Calculations on CrFe4Rh in F-43m (+1.5% biaxial strain in the (001) plane) with DFT-LDA (remark: doubtful) yield a net spin moment of 0.85 μB/atom.